DFT results

Compound	Space group	Case	Functional	Remark	Result
orthorhombic Al$_{4}$Ru$_{5}$CoWTi	Pmm2, No. 25	-	BEEF-vdW	doubtful: it includes the strain energy of another functional's geometry	E$_{mix}$ (ref. TiWRu$_{6}$Al$_{4}$ and TiWCo$_{6}$Al$_{4}$, both Pmmm) -3.495 meV atom⁻¹
KInS	Cmcm	-	TM	-	calculated E$_{g}$ 0.0 eV
hexagonal Pt-Au-Cu compound Pt$_{2}$AuCu (11$\bar{2}$0)	P6$_{3}$/mmc, No. 194	d$_{slab}$ = 4.1 Å	HSE06 hybrid DFT	doubtful: it includes the strain energy of another functional's geometry	surface energy σ 1.7 J/m2
cubic sodium lead iridium hydride (NaPbIrH$_{6}$)	F$\bar{4}$3m, No. 216	antimony on the lead site, site fraction 1/4	DFT (PBEsol)	-	net magnetic moment of the simulation cell (spin only) 0.926 μB; maximum local spin moment 0.148 μB
Sr2Cu	I4/mmm	(110) surface, 8.0 Å film	HISS	doubtful: it includes the strain energy of another functional's geometry	surface energy σ 0.4 J/m2
tetragonal scandium silver arsenide (ScAgAs$_{2}$)	P4/nmm, No. 129	(101) slab, d$_{slab}$ = 10.7 Å	HSE06 hybrid DFT	-	electron work function 3.3 eV
CsPdTe	C2/m	neutral Cs vacancy, 36-atom cell, from the pure elements	HSE06 hybrid DFT	doubtful: it includes the strain energy of another functional's geometry	energy of formation 2.1 eV
hexagonal yttrium hafnium cobalt arsenide (YHfCoAs$_{2}$)	P6$_{3}$mc, No. 186	-	DFT (PBEsol)	-	lowest q = 0 optical phonon frequency ν$_{opt}$ (minus sign if imaginary) 63.27 1/cm
Ba3Hf2ZrO9	P-3m1	neutral Ba vacancy (site 1 of 2), 45-atom cell, from the pure elements	r2SCAN meta-GGA	-	energy of formation 9.5 eV
hexagonal tantalum tin selenide (TaSnSe$_{2}$)	P6$_{3}$/mmc, No. 194	(11$\bar{2}$0) slab, d$_{slab}$ = 8.5 Å	rev-vdW-DF2	doubtful: it includes the strain energy of another functional's geometry	surface energy σ 1.0 J/m2
UPt3	P63/mmc	(0001) surface, 9.9 Å film	PBEsol+SOC	doubtful	near-Fermi-level density of states (DOS, window half-width ≈ 0.2 eV) 1.701 states/eV per atom; maximum local spin moment 1.222 μB; largest orbital moment magnitude on any atom 1.625 μB
monoclinic lead zinc sulfide (Pb$_{3}$Zn$_{2}$S$_{5}$)	C2/m, No. 12	-	DFT (PBEsol)	-	bulk modulus 34 GPa
tetragonal Ti$_{2}$CO (110)	I4$_{1}$/amd, No. 141	d$_{slab}$ = 7.5 Å	HSE06 hybrid DFT	doubtful: it includes the strain energy of another functional's geometry	surface energy σ 2.8 J/m2
orthorhombic hafnium tantalum niobium germanide (Hf$_{2}$TaNbGe$_{2}$)	Immm, No. 71	(001) slab, d$_{slab}$ = 7.3 Å	DFT (PBEsol)	-	surface energy σ 1.9 J/m2
monoclinic Co-Au-Cu-Sn compound CoAu$_{3}$Cu$_{2}$Sn$_{6}$ (100)	C2/m, No. 12	d$_{slab}$ = 6.5 Å	HSE06 hybrid DFT	-	electron work function 4.6 eV
tetragonal Sr-Ca-Ag compound SrCaAg (100)	I4mm, No. 107	d$_{slab}$ = 3.8 Å	r2SCAN meta-GGA	doubtful: the cells may differ in a second way, such as a distortion that only some of them made, so their differences needn't come from the stated change	near-Fermi-level density of states (DOS, window half-width ≈ 0.2 eV) 0.424 states/eV per atom